We ran r2SCAN meta-GGA on Sc$_{2}$MnGe$_{2}$ (space group C2/m) and found that its calculated band gap is 0.00 eV.